First-principles data

triclinic C11H12CuMoN2O9P2 [P-1, triclinic] by r2SCAN+rVV10 -> 2p-projected electron count per O site in the occupied bands 4.9, centroid of the occupied O 2p PDOS (E_VBM = 0) -3.44 eV
tetragonal NdCoIn5 [P4/mmm, tetragonal] by DFT-r2SCAN (remark: metallic, and in good metals electrons carry most of the heat) -> bulk-to-shear modulus ratio 1.67, speed of longitudinal sound waves 3.91 km/s, sound velocity vT (shear mode) 2.25 km/s, average elastic wave velocity vm 2.50 km/s, θD 263 K, minimum lattice contribution to the thermal conductivity 0.58 W m⁻¹ K⁻¹
hexagonal LaPtTl [P-62m, hexagonal] by DFT-r2SCAN -> absorption cross section per unit volume of a small sphere in water from 400 to 700 nm 17 μm²/μm³, absorption cross section per unit volume of a small sphere in water from 700 to 1350 nm 5.2 μm²/μm³
LaUCd2Sb2O2 [P4mm] by DFT-r2SCAN -> main component Vzz of the EFG tensor at La 12.0 ×10²¹ V/m², La-site field-gradient asymmetry parameter 0.00, modulus of the lanthanum nuclear quadrupole coupling e²Qq/h 59.9 MHz, highest ν_NQR(La) 12.8 MHz, main component Vzz of the EFG tensor at Cd -2.12 ×10²¹ V/m², Cd-site field-gradient asymmetry parameter 0.68
orthorhombic ordered Sc3.5Ga1.5N [Cmmm, orthorhombic] by DFT-r2SCAN -> elastic stiffness C44 65.9 GPa, elastic stiffness C55 82.6 GPa, elastic stiffness C66 55.4 GPa
rhombohedral SrMgPd2Ga4 [R-3m, rhombohedral] by DFT-r2SCAN -> ρλ along the worst axis 31.8 ×10⁻¹⁶ Ω m²
Na2Si2O5 [P21/c] by DFT-r2SCAN -> elastic stiffness C46 -7.3 GPa
monoclinic Rb4Te2S5 [Cm, monoclinic] by DFT-HSE06 -> calculated Eg^dir 2.24 eV, calculated Eg^SOC 2.16 eV, calculated lowest direct bandgap including spin-orbit interaction 2.24 eV
Sc2BiSb [P63/mmc] by r2SCAN+rVV10 -> volume per atom 26 Å^3/atom
monoclinic Cs4Ge(P2S6)2 [C2/c, monoclinic] by r2SCAN+rVV10 -> elastic stiffness C44 5.1 GPa, elastic stiffness C55 6.6 GPa, elastic stiffness C66 6.7 GPa, elastic stiffness C15 0.0 GPa, elastic stiffness C25 0.1 GPa, elastic stiffness C35 1.8 GPa
orthorhombic BaBiP [Cmcm, orthorhombic] by r2SCAN+rVV10 -> color coordinate L* 80, CIE 1976 a* coordinate 3, CIELAB yellow-blue coordinate b* 21, metric chroma C*ab 21
hexagonal Sc3Ir3Ge2B [P-62m, hexagonal] by DFT-r2SCAN -> volume per atom 15 Å^3/atom